Calculated properties

- Ag5Cu3 [Pmm2, orthorhombic]: SG4 density of states within about 0.4 eV of the Fermi level 0.283 states/eV per atom
- BaMg4In8 [C2/m, monoclinic], neutral interstitial N, supercell size: 26 atoms: PBEsol density of states within about 0.4 eV of the Fermi level 0.388 states/eV per atom
- SrNiSi3 [I4mm, tetragonal], (100) surface plane, 6.2 Å thick: r2SCAN surface energy 1.0 J/m2
- In4GaP5 [I-4m2], (100) surface, 8.2 Å film: vdW-DF2 electron affinity 4.4 eV
- Zr6MoAg [C2/m], (100) surface, 11.6 Å film: HSE06 work function 3.8 eV
- Nb8Pd [Fmmm], (001) surface, 13.7 Å film: r2SCAN+SOC density of states within about 0.2 eV of the Fermi level 1.095 states/eV per atom
- Ca4Al6O13 [I-43m], Mo substituting for Ca, 1 in 8: LDA calculated widest gap near the Fermi level 2.443 eV, calculated gap between filled and empty levels 0.000 eV
- Sc2RhPd [P4/mmm], (110) surface, 4.5 Å film: r2SCAN+SOC (remark: doubtful: it includes the strain energy of another functional's geometry) surface energy 1.4 J/m2
- Ba2Ti2PN3 [Imma, orthorhombic]: PBEsol formation energy -1.3 eV/atom
- SrMnSi, (100) surface slab, slab thickness of about 10 Å, indexed in the ordered cell, Sr atoms nearest the surface replaced with La: r2SCAN magnetic moment 0.7 μB/atom
- LaSc2Rh9 [C2/m]: PET-OMAD-S (machine-learned potential) (remark: doubtful: the cell is unstable against strain in DFT) bulk modulus 184 GPa
- Zr2Co2Sn, (100) surface slab, slab thickness of about 11 Å, indexed in the ordered cell, Co atoms nearest the surface replaced with Fe: r2SCAN magnetic moment 0.5 μB/atom
- VMo4GeSi2 [I4/mcm]: PBEsol formation energy -0.4 eV/atom
- Sc8C2N3 [C2/m]: r2SCAN (remark: doubtful: the average over energy may be far from the value at the Fermi level itself, and can even change the other way) density of states within about 0.4 eV of the Fermi level 0.413 states/eV per atom
- Ta2WCu [P4/mmm, tetragonal], (110) surface plane, 11.5 Å thick: HSE03 (remark: doubtful) density of states within about 0.2 eV of the Fermi level 0.653 states/eV per atom
- KOsOBr4 [C2/m], sheet, 1 layer: LDA (remark: doubtful) density of states within about 0.2 eV of the Fermi level 1.154 states/eV per atom, largest spin moment on one atom 0.000 μB